First-principles data

Hf3Si2 (space group P4/mbm, no. 127), dilute Na solute by DFT-r2SCAN -> Na solution enthalpy 1.92 eV, dissolution energy of sodium at saturation 1.92 eV, relaxation volume of the Na solute 2.3 Å3, binding energy E_b of the Na–vacancy pair 0.53 eV